| formula | space group | case | functional | avg. NN distance rNN [Å] | thickness between the outermost atoms [Å] | cell length a [Å] | lattice parameter b [Å] |
|---|---|---|---|---|---|---|---|
| monoclinic NbMo2ReS8 | Pm, No. 6 | isolated sheet, 1 layer | PBE+D3(BJ) | 2.401 | 3.207 | 3.169 | 10.97 |